- Te at the Se position paired with a vacancy of Se across the layer in a free-standing 2H-WSe2 monolayer: rev-vdW-DF2 preferred charge state when the Fermi level lies at the middle of the band gap 0.00 e